We ran DFT-LDA on C10H34N4Na2O22P4 (P-1) and found that its calculated smallest direct gap is 4.225 eV.